Computed values

Within DFT-r2SCAN, Ti2Te (space group Pnma) is found to have a B0 of 109 GPa.
Within DFT-PBEsol, WPd7 (space group I4/mmm) is found to have a B0 of 223 GPa.
Within DFT-r2SCAN, MgIrSi (space group Pnma) is found to have a B0 of 160 GPa.
Suzuki phase Li6MgBr8 was studied in r²SCAN+rVV10, where its B0 equals 27 GPa.